First-principles data

We ran MACE-MPA-0 (machine-learned potential) on the Y_i[0] defect in Y8Ni [P-62m] (27-atom supercell, Ni-rich conditions) and found that its E_f is 1.68 eV.

We ran DFT-PBEsol on Ti2TaNbC3 [R3m] and found that its formation energy is -0.75 eV atom⁻¹.

When RhCoPt2(11-20) surface [R-3m] (9.4-Å-thick slab) is calculated with DFT-PBEsol, the vacuum work function is 4.97 eV.

We ran DFT (r2SCAN) on La6NO5 [C2/m] and found that its length of lattice vector a is 6.331 Å, its unit-cell parameter b is 10.97 Å, its lattice parameter c is 6.337 Å, its ρ is 7.424 g/cm^3, its ⟨d_NN⟩ is 2.569 Å and its β (conventional cell) is 109.5 °.

We ran hybrid DFT (HSE06) on Pt substituting for Ni in Ca2NiWO6 [P21/c] (1 in 4) and found that its calculated widest DOS gap near the Fermi level E_F is 1.825 eV, its calculated HOMO-LUMO gap is 1.825 eV, its net magnetic moment of the simulation cell (spin only) is 6 μB and its largest local spin magnetic moment μ_spin is 1.754 μB.

We ran hybrid DFT (HSE06) on YTiPt [P-62m] and found that its calculated band gap E_g is 0.00 eV.

We ran hybrid DFT (HSE06) on Co2PdNi [P-6m2] (remark: doubtful: it includes the strain energy of another functional's geometry) and found that its formation energy is -0.06 eV atom⁻¹.

When ZnTe [P6422] is calculated with hybrid DFT (HSE06), the length of lattice vector a is 4.312 Å and the lattice parameter c is 9.736 Å.

We ran SCAN+rVV10 on InGa2PSb2(010) surface [Cm] (8.5-Å-thick slab) and found that its IP is 4.88 eV.

We ran SOGGA11 on the Hf_Zr defect (8-fold site) in Zr5Pb3Te [P63/mcm] (1 out of 20) and found that its DOS near E_F (about ±0.4 eV) is 0.548 states/eV per atom.

When the V_As[0] defect (5-fold site) in La2Ir4GaAs3 [P-4m2] (periodic cell with 30 atoms) is calculated with hybrid DFT (HSE06), the DOS near E_F (about ±0.4 eV) is 0.355 states/eV per atom.

When Cs2Li3Br5(010) surface [C2/m] (6.5-Å-thick slab) is calculated with DFT (r2SCAN), the calculated band gap E_g is 4.67 eV.

We ran DFT-PBEsol on Ag2Cu3In(010) surface [Cm] (9.1-Å-thick slab) and found that its vacuum work function is 4.28 eV.

When the (11-20) surface of GaPbIO6 [P312] (7.8 Å film) is calculated with DFT (r2SCAN), the IP is 7.35 eV.

When Fe2Al(110) surface [I41/amd] (6.3-Å-thick slab) is calculated with DFT-PBEsol, the total magnetic moment per atom is 1.45 μB/atom.

We ran DFT (LDA) on Ti2Ga(001) surface [Cmcm] (9.1-Å-thick slab) and found that its DOS near E_F (about ±0.2 eV) is 1.467 states/eV per atom.

We ran DFT-PBEsol on the (0001) surface of Cr3N2 [R-3c] (4.7 Å film) and found that its surface energy is 2.19 J/m2.

When LaCdIn2Al4 [P4/mmm] is calculated with hybrid DFT (HSE06), the DOS near E_F (about ±0.4 eV) is 0.298 states/eV per atom.

When a (100) slab of Ag4Zn5 (approximately 8 Å thick, {110} in cubic notation, with gold replacing the outermost silver) is calculated with DFT (r2SCAN), the vacuum work function is 4.32 eV.

When the Sn_Ga defect in LaIr2Ga2 [I4/mmm] (1 out of 10) is calculated with r²SCAN+SOC, the DOS near E_F (about ±0.4 eV) is 0.439 states/eV per atom.

When a (001) slab of Cr2TeO6 (around 9 angstroms thick, outermost oxygen swapped out for selenium) is calculated with HSE12s, the largest local spin magnetic moment μ_spin is 2.713 μB.

We ran r²SCAN+D3(BJ) on As substituting for Te (site 2 of 3) in Hf2STe3 [Pm] (1 in 12) and found that its DOS near E_F (about ±0.4 eV) is 0.199 states/eV per atom.

We ran PET-OMat-S (machine-learned potential) on the V_Al[0] defect (site 2 of 5) in GaAl5P2As4 [P3m1] (48-atom simulation cell, with respect to the elemental phases) and found that its E_f is 3.67 eV.

When Mg4CoIr3Sn4 [I-42m] is calculated with DFT (r2SCAN), the calculated band gap E_g is 0.00 eV.